Computed values

PBE predicts that the (10-10) surface of WMo2 (P-3m1) (15.4 Å film) has a calculated bandgap energy of 0.00 eV.